Q: What does rev-vdW-DF2 give for Sn<sub>2</sub>CdGeSeSTe<sub>2</sub> [Pm, no. 6] (superlattice period 2 + 2)?
A: The formation energy from the elements is -0.33 eV/atom.

Q: What does PBEsol give for Mo2RuPtSi2 [Pmc2_1, orthorhombic] (superlattice with 1/1 periodicity)?
A: The formation energy from the elements is -0.50 eV/atom.

Task: estimate the HSE06 result for La2SeSF2 [P21/m] (2 + 2 superlattice).
Answer: formation energy from the elements -3.29 eV/atom

Q: What does PBEsol give for BaPbBr [R-3m, no. 166]?
A: The formation energy from the elements is -1.39 eV/atom.